tetragonal Ca2MgZnN in #123 was studied in r2SCAN meta-GGA, where its field gradient Vzz (Zn) equals -0.55 ×10²¹ V/m², its field gradient's asymmetry (Zn) equals 0.89, its quadrupole coupling size (Zn) equals 1.62 MHz and its highest NQR line (Zn) equals 0.436 MHz.
Within r2SCAN meta-GGA, La2YPt in Pnma is found to have a field gradient Vzz (La) of -6.54 ×10²¹ V/m², a field gradient's asymmetry (La) of 0.54, a quadrupole coupling size (La) of 32.6 MHz, a highest NQR line (La) of 6.77 MHz, a field gradient Vzz (Y) of -7.90 ×10²¹ V/m² and a field gradient's asymmetry (Y) of 0.06.
orthorhombic Ba2Pd2Pt in #71 was studied in r2SCAN meta-GGA, where its field gradient Vzz (Pt) equals -22.7 ×10²¹ V/m² and its field gradient's asymmetry (Pt) equals 0.83.
Within r²SCAN+rVV10, rhombohedral Ba2Pd2Ga in #166 is found to have a field gradient Vzz (Ba) of -3.83 ×10²¹ V/m², a field gradient's asymmetry (Ba) of 0.00, a quadrupole coupling size (Ba) of 21.8 MHz, a highest NQR line (Ba) of 10.9 MHz, a field gradient Vzz (Pd) of 7.46 ×10²¹ V/m² and a field gradient's asymmetry (Pd) of 0.00.
Within r2SCAN meta-GGA, monoclinic Ca6IrZn2 in #14 is found to have a field gradient Vzz (Ir) of 5.60 ×10²¹ V/m², a field gradient's asymmetry (Ir) of 0.55, a quadrupole coupling size (Ir) of 110 MHz and a highest NQR line (Ir) of 58.0 MHz.
monoclinic Sr3IrC4 in #12 was studied in r2SCAN meta-GGA, where its field gradient Vzz (Ir) equals -70.3 ×10²¹ V/m², its field gradient's asymmetry (Ir) equals 0.19, its quadrupole coupling size (Ir) equals 1387 MHz and its highest NQR line (Ir) equals 698 MHz.
Within r²SCAN+rVV10, C14H15Cl2HgN3 in P-1 is found to have a field gradient Vzz (Hg) of -44.2 ×10²¹ V/m², a field gradient's asymmetry (Hg) of 0.23, a quadrupole coupling size (Hg) of 413 MHz and a highest NQR line (Hg) of 209 MHz.
orthorhombic Lu2PtSi in #38 was studied in r2SCAN meta-GGA, where its field gradient Vzz (Pt) equals 33.7 ×10²¹ V/m², its field gradient's asymmetry (Pt) equals 0.05 and its field gradient's asymmetry (Si) equals 0.08.